First-principles data

## Si dangling bond back-bonded to three Si atoms near the Al2O3/Si(001) interface, 0.9 Å into the Si from interface 1, the upper (001) face of Si against Al2O3, total charge -1, reaction: Si-H → H in one of that atom's back bonds
HISS results
remark: one path at one site in one model; more than one step, with one saddle converged; the same calculation in HSE06 missed its lab check
energy of the transition state relative to the neutral passivated site alone and an electron at the conduction edge of Si: 2.13 eV